First-principles data

rev-vdW-DF2 predicts that an ordered monolayer of the amine C12H27N (R-NH2 → RNH2*, R = dodecyl) on WO3(001) (monoclinic, clean surface) (Γ = 1.84 molecules nm⁻², 1/cell) has a number of gauche defects in the tails of 0 per cell, an avg. no. of bonds to substrate of 1 per molecule and a N(molecule)–W(surface) bond length of 2.35 Å. r2SCAN-D4//ωB97X-D3(BJ) predicts that Br⁻ formation from gaseous MnBr(CO)2 by electron-induced ion-pair dissociation, leaving Mn(CO)2⁺ (remark: not checked against measurements) has a thermochemical threshold at 0 K of 7.14 eV. DFT-LDA gives perovskite-type SrTiO3 in which barium replaces 3 of the strontium atoms in 4 formula units (lowest arrangement found, (001) film clamped to the lattice of SrVO3, space group P4mm) (remark: not checked against measurements; functionals give different forms of the perovskite cell; for one orientation of the dopants) a computed Eg of 1.9 eV. transition-state theory on PBE0-D3(BJ) gives the gas-phase reaction BH2(NEt2) → BH2(NHEt) + C2H4 (remark: not checked against measurements) a log10 of the high-pressure-limit rate constant in s⁻¹ at 200 °C of -25.1, a log10 of the high-pressure-limit rate constant in s⁻¹ at 300 °C of -18.1 and a log10 of the high-pressure-limit rate constant in s⁻¹ at 400 °C of -13.3.